Simulation summary

[LDA] cubic FeCuIr4Se8 (No. 216), neutral Se vacancy defect (v_Se) (next to 1 Fe and 3 Ir), supercell size: 28 atoms, reference: pure elements (remark: not the ground state; doubtful: it includes the strain energy of another functional's geometry): formation enthalpy = 4.3 eV
[PBE] face-centered cubic Ir, neutral Ir self-interstitial (Ir_i), supercell size: 27 atoms, reference: pure elements (remark: doubtful: it includes the strain energy of another functional's geometry): formation enthalpy = 13.3 eV
[PET-OMat-S (machine-learned potential)] trigonal In2AlN3 (No. 156), neutral N vacancy defect (v_N) (next to 3 Al and 1 In), supercell size: 24 atoms, reference: pure elements: formation enthalpy = 2.8 eV
[PBEsol] HfZr3O8 (Amm2), neutral O vacancy (site 1 of 6), 24-atom cell, from the pure elements: formation enthalpy = 6.1 eV
[PET-OMat-S (machine-learned potential)] Ta2Nb4AsP5 (Cm), neutral Nb vacancy (site 2 of 4), 36-atom cell, from the pure elements: formation enthalpy = 3.6 eV
[LDA] 2H graphite (C), neutral F interstitial (F_i), supercell size: 36 atoms, reference: pure elements (remark: doubtful: it includes the strain energy of another functional's geometry): formation enthalpy = 0.1 eV
[r2SCAN] LaIrSi3 (I4mm), neutral Ir vacancy, 25-atom cell, from the pure elements: formation enthalpy = 4.0 eV
[SevenNet-l3i5+D3(BJ) (machine-learned potential)] tetragonal Ba2AlTaO6 (No. 123), neutral Ta vacancy defect (v_Ta), supercell size: 40 atoms, reference: pure elements: formation enthalpy = 14.5 eV